DFT results

Zr₂N₂Te (space group Immm), +1% isotropic strain within the (001) plane by r2SCAN -> average volume per atom 19.9 A^3/atom
CaHgGa₆ (space group P4/mmm), pressurized to 5 GPa by PBEsol -> density of states N(E) averaged over approximately E_F ± 0.2 eV 0.248 states/eV per atom
Ba₃Ta₂CrO₉ (space group P-3m1), ε_[0001] = -2%, uniaxial by MACE-MPA-0 (machine-learned potential) -> average volume per atom 13.8 A^3/atom
Au₂CuSn₄ (space group C2/m), pressurized to 1 GPa by WC -> density of states N(E) averaged over approximately E_F ± 0.2 eV 0.316 states/eV per atom